Simulation summary

crystal, space group, method, C_abs/V of a small sphere in water (400–700 nm) [μm²/μm³], C_abs/V of a small sphere in water (700–1350 nm) [μm²/μm³]
Nb3W2Mo, Imma, DFT (r2SCAN), 12, 3.9